DFT results

- Re2VS4Se2, sheet, +1% biaxial strain in its plane: rev-vdW-DF2 (remark: doubtful) work function Φ 4.14 eV
- GeSb₂Se₄, 2D sheet: GGA-PBE (remark: doubtful) work function Φ 4.83 eV
- ordered Hf₀.₈Ti₀.₂Se₂, 2D sheet, -1% biaxial strain in its plane: GGA-PBEsol work function Φ 5.24 eV
- ordered Sn₀.₅Ge₀.₅Te₂, 2D sheet: GGA-PBE work function Φ 5.07 eV